DFT results

crystal  symmetry  method  remark  formation enthalpy [eV/atom]  experimental value
Cs2K2Mg4SbP3  I4mm  DFT-PBEsol  -  -0.61  -
molybdenum boride (MoB$_{2}$)  Pmmn  MACE-MPA-0 (machine-learned potential)  -  -0.35  MoB2 (hexagonal, P6/mmm): formation enthalpy = -96.3 kJ/mol, or -0.333 eV/atom (298 K)
intermetallic HfTiRuZn  I4/mmm  PET-MAD-S 1.6 (machine-learned potential)  -  -0.46  -
LiNO2  Imm2  DFT-PBEsol  -  -0.98  LiNO2 (phase not stated): formation enthalpy = -372.4 kJ/mol (298 K)
potassium thallium sulfide (KTlS$_{5}$)  Cm  SCAN  doubtful: it includes the strain energy of another functional's geometry  -0.47  -
intermetallic Co$_{3}$NiRu$_{4}$  Im$\bar{3}$m  DFT-r2SCAN  -  0.25  -
Ca5Te3SSe  Cm  SevenNet-0 (machine-learned potential)  -  -1.80  -
anatase-type SnO2  I41/amd  DFT-PBEsol  -  -1.68  SnO2 (tetragonal, P42/mnm): formation enthalpy = -580.7 kJ/mol (298 K)